Simulation summary

Within HISS+SOC, TiNi5Al4 (P4/mmm) is found to have an electronic density of states near the Fermi level (within about 0.2 eV) of 0.354 states/eV per atom.
cubic Pt₆AuSb (Fm3̄m) was studied in HSE06 hybrid DFT, where its electronic density of states near the Fermi level (within about 0.2 eV) equals 0.591 states/eV per atom.
cubic RuRhCdSn (F4̄3m) was studied in HSE06 hybrid DFT, where its electronic density of states near the Fermi level (within about 0.2 eV) equals 0.253 states/eV per atom, its Fermi-surface average of v_F equals 9.130 10⁵ m/s, its G_Hill equals 88.27 GPa, its Young's modulus (Voigt–Reuss–Hill average) equals 228.5 GPa, its elastic stiffness constant C11 equals 284.6 GPa and its elastic stiffness constant C12 equals 135.5 GPa.
trigonal Ta₄Ga₂CN (P3̄m1) was studied in r2SCAN meta-GGA, where its electronic density of states near the Fermi level (within about 0.2 eV) equals 0.297 states/eV per atom.